First-principles data

[rev-vdW-DF2//r²SCAN+rVV10] α-cristobalite SiO2(101) with a surface NH2 density of 4.9 nm⁻², reaction N-H* + WF6 → N-WF5* + HF (first ligand exchange), 1.63 nm² supercell (remark: r2SCAN+rVV10 missed its lab check on barriers; the surface is metastable, as it has a lower form): energy barrier relative to the adsorbed reactants = 0.65 eV, E(TS) − E(separated reactants) = -0.05 eV, reverse barrier from an intermediate = 0.43 eV, largest energy rise from any state to any later state along the reaction coordinate, including product desorption = 1.04 eV
[r²SCAN+rVV10] H:Si(100)-2×1 with both atoms of every dimer singly terminated, reaction Si-H* + Cu(hfac)(vtms) → Si-Cu(vtms)* + Hhfac (ligand exchange on a hydrogen-ended surface; vtms = vinyltrimethylsilane), 1.18 nm² supercell (remark: not checked against measurements; crowded by its periodic images): energy barrier relative to the adsorbed reactants = 0.99 eV, E(TS) − E(separated reactants) = 0.19 eV, reverse barrier height measured from the adsorbed product state = 0.13 eV